Calculated properties

| compound | symmetry | functional | result |
|---|---|---|---|
| monoclinic Cr1 Ga2 Mo1 O6 | C2/c, no. 15 | r2SCAN+U | m*_DOS (electrons) 8.8 m_0; effective DOS N_c (T = 300 K) 6.5e+20 cm^-3; energy offset of the next same-spin conduction band 0.05 eV; m_h* 9.0 m_0; m_dh* 9.6 m_0; N_v at room temperature 7.5e+20 cm^-3 |
| rhombohedral B15 Ca1 K7 O30 Y2 | R32, no. 155 | DFT-r2SCAN | m*_DOS (electrons) 0.64 m_0; effective DOS N_c (T = 300 K) 1.3e+19 cm^-3; energy separation to the next conduction band 0.92 eV; m_h* 7.0 m_0; m_dh* 11 m_0; N_v at room temperature 9.5e+20 cm^-3 |
| PbSbO2Br | Cmcm | DFT-r2SCAN | m*_DOS (electrons) 0.34 m_0; effective DOS N_c (T = 300 K) 5e+18 cm^-3; energy separation to the next conduction band 0.29 eV; m_h* 1.9 m_0; m_dh* 6.0 m_0; N_v at room temperature 3.7e+20 cm^-3 |
| K2PmHoTe4 | P2/m | r2SCAN+rVV10 | m*_DOS (electrons) 1.0 m_0; effective DOS N_c (T = 300 K) 2.5e+19 cm^-3; energy separation to the next conduction band 0.02 eV; m_h* 0.52 m_0; m_dh* 1.0 m_0; N_v at room temperature 2.5e+19 cm^-3 |
| C20H34N4O8 | P-1 | r2SCAN+rVV10 | m*_DOS (electrons) 7.2 m_0; effective DOS N_c (T = 300 K) 4.8e+20 cm^-3; energy separation to the next conduction band 0.99 eV; m_dh* 20 m_0; N_v at room temperature 2.3e+21 cm^-3; splitting of the top two valence bands 0.00 eV |
| trigonal H8 Mg5 O9 | P-3m1, no. 164 | r2SCAN+rVV10 | m*_DOS (electrons) 0.46 m_0; effective DOS N_c (T = 300 K) 7.8e+18 cm^-3; energy separation to the next conduction band 0.16 eV; m_h* 3.2 m_0; m_dh* 4.2 m_0; N_v at room temperature 2.1e+20 cm^-3 |
| HgZnTe2 | I-42d | r2SCAN+rVV10 | m*_DOS (electrons) 0.052 m_0; effective DOS N_c (T = 300 K) 3e+17 cm^-3; energy separation to the next conduction band 1.23 eV; m_h* 0.49 m_0; m_dh* 0.95 m_0; N_v at room temperature 2.3e+19 cm^-3 |
| SrFe2F6 | C2/m | r2SCAN+U | m*_DOS (electrons) 0.34 m_0; effective DOS N_c (T = 300 K) 5e+18 cm^-3; energy offset of the next same-spin conduction band 3.42 eV; exchange splitting between the conduction band minima of the two spin channels 0.38 eV; m_h* 23 m_0; m_dh* 14 m_0 |
| cubic lutetium oxyhydride (LuHO) | F-43m, no. 216 | DFT-r2SCAN | m*_DOS (electrons) 2.3 m_0; effective DOS N_c (T = 300 K) 8.8e+19 cm^-3; energy separation to the next conduction band 2.99 eV; m_h* 1.5 m_0; m_dh* 7.3 m_0; N_v at room temperature 5e+20 cm^-3 |
| triclinic C17H18O3S | P-1, no. 2 | r2SCAN+rVV10 | m*_DOS (electrons) 11 m_0; effective DOS N_c (T = 300 K) 9.6e+20 cm^-3; energy separation to the next conduction band 0.19 eV; m_h* 42 m_0; m_dh* 17 m_0; N_v at room temperature 1.8e+21 cm^-3 |
| C10H8O6Zn | C2/c | r2SCAN+rVV10 | m*_DOS (electrons) 10 m_0; effective DOS N_c (T = 300 K) 8.4e+20 cm^-3; energy separation to the next conduction band 0.00 eV; m_h* 11 m_0; m_dh* 11 m_0; N_v at room temperature 9.7e+20 cm^-3 |
| FeAl2S4 | I-42m | DFT-r2SCAN | m*_DOS (electrons) 9.2 m_0; effective DOS N_c (T = 300 K) 7e+20 cm^-3; energy offset of the next same-spin conduction band 0.16 eV; m_h* 14 m_0; m_dh* 20 m_0; N_v at room temperature 2.2e+21 cm^-3 |
| CsBS2 | R-3c | r2SCAN+rVV10 | m*_DOS (electrons) 4.5 m_0; effective DOS N_c (T = 300 K) 2.4e+20 cm^-3; energy separation to the next conduction band 0.00 eV; m_h* 4.1 m_0; m_dh* 3.8 m_0; N_v at room temperature 1.9e+20 cm^-3 |
| tetragonal Al1 P1 Te4 | P-42c, no. 112 | r2SCAN+rVV10 | m*_DOS (electrons) 0.49 m_0; effective DOS N_c (T = 300 K) 8.6e+18 cm^-3; energy separation to the next conduction band 1.12 eV; m_h* 0.77 m_0; m_dh* 1.1 m_0; N_v at room temperature 2.8e+19 cm^-3 |
| triclinic Ag3 F8 In1 | P1, no. 1 | DFT-r2SCAN | m*_DOS (electrons) 1.3 m_0; effective DOS N_c (T = 300 K) 3.7e+19 cm^-3; energy offset of the next same-spin conduction band 0.41 eV; m_h* 2.0 m_0; m_dh* 3.7 m_0; N_v at room temperature 1.8e+20 cm^-3 |
| monoclinic Be2 Li2 S3 | C2/c, no. 15 | DFT-r2SCAN | m*_DOS (electrons) 1.4 m_0; effective DOS N_c (T = 300 K) 4.2e+19 cm^-3; energy separation to the next conduction band 0.24 eV; m_h* 0.94 m_0; m_dh* 1.2 m_0; N_v at room temperature 3.4e+19 cm^-3 |